Calculated properties

Q: What does HSE06 give for Pd2PtIrGe4 (Pm)?
A: The formation enthalpy is -0.6 eV atom⁻¹.

Task: estimate the PET-OMAD-S (machine-learned potential) result for In2Pt3PdCa4 (P1).
Answer: formation enthalpy -0.8 eV atom⁻¹

Q: What does PET-MAD-S 1.6 (machine-learned potential) give for Mg6S4TeSe (P1)?
A: The formation enthalpy is -1.5 eV atom⁻¹.

Task: estimate the WC result for Al2In2As3Sb (Amm2) (remark: doubtful: it includes the strain energy of another functional's geometry).
Answer: formation enthalpy -0.3 eV atom⁻¹

Q: What does PET-OMat-S (machine-learned potential) give for CdPt10SbSi2 (I4/mmm)?
A: The formation enthalpy is -0.5 eV atom⁻¹.

Task: estimate the r²SCAN result for ordered Cd0.8Zn0.2Se (I-4).
Answer: formation enthalpy -0.8 eV atom⁻¹

Q: What does HSE06 give for In5AlCo8Mn2 (P2/m) (remark: doubtful: it includes the strain energy of another functional's geometry)?
A: The formation enthalpy is 0.0 eV atom⁻¹.

Task: estimate the MACE-MPA-0 (machine-learned potential) result for Mg3ZrCu4 (R-3m).
Answer: formation enthalpy -0.1 eV atom⁻¹